Compound & System & Method & Remark & Result \\
\hline
α-quartz SiO2(0001) with a geminal silanol density of 9.7 × 10^14 OH/cm² & etch step (*O)2SiF2 + HF(g) + NH3(g) → (*O)SiF3 + *OH + NH3(g) (HF breaking the Si-O back bond, with NH3 as the proton's relay), cell area 1.44 nm² & RPBE//r2SCAN+rVV10 & r2SCAN+rVV10 missed its lab check on barriers; a barrierless path may exist; a higher saddle may lie on the way; the saddle covers only a later part of the step & activation barrier (from the adsorbed state) 1.71 eV; transition-state energy (relative to the separated reactants) 0.68 eV \\
Si(111), with one Br on each top Si atom & etch step (*Si)3SiBr + H2O(g) + H2O(g) → (*Si)3Si(OH) + HBr(g) + H2O(g) (H2O replacing Br, with a second H2O as the proton's relay), 1.15 nm² cell & HSE06-D3(BJ)//r2SCAN+rVV10 with a CCSD(T) cluster correction & r2SCAN+rVV10 missed its lab check on barriers & activation barrier (from the adsorbed state) 1.81 eV; transition-state energy (relative to the separated reactants) 1.36 eV; reverse barrier (from the adsorbed products) 1.77 eV \\
bare β-Si3N4(0001) & reaction ZrCp(NMe2)3 → Zr(C5H5)(NMe2)2* + NMe2* (dissociative adsorption), simulation cell of area 1.50 nm² & HSE06-D3(BJ)//r2SCAN+rVV10 & r2SCAN+rVV10 missed its lab check on barriers & activation barrier (from the adsorbed state) 1.22 eV; transition-state energy (relative to the separated reactants) -5.74 eV; reverse barrier 0.40 eV \\
H/Ge(111) at a coverage of one H on every top-layer Ge atom & etch step (*Ge)SiH2F → *GeF + SiH2(g) (SiH2 leaving), in-plane cell area of 1.25 nm² & r2SCAN+rVV10 & this method missed its lab check on barriers; a lower path may exist; other bonds change too; the products lie above the transition state; the saddle covers only part of the step & activation barrier 2.80 eV; overall barrier (largest rise from any state to a later one, desorption included) 3.84 eV \\